* monoclinic PtPd7B4 [No. 8]: DFT (LDA) (remark: doubtful: it includes the strain energy of another functional's geometry) excess enthalpy over a mechanical mixture of Pnnm Pd2B and Pnnm Pt2B -10.60 meV per atom